α-cristobalite SiO2(101) slab with single (Q3) silanols at a coverage of 4.9 nm⁻², C atom (in C12H31MoN4; bonded to N and 3 C; C-N 1.44 Å, C-C 1.54 Å) of the adsorbed product of the step O-H* + Mo(NtBu)2(NMe2)2 → O-Mo(NtBu)(NHtBu)(NMe2)2*, adsorbed at an areal density of 0.61/nm² by r2SCAN+rVV10 (remark: the product may have lower forms) → Δz above the uppermost heavy atom of the adsorbate-free surface 5.3 Å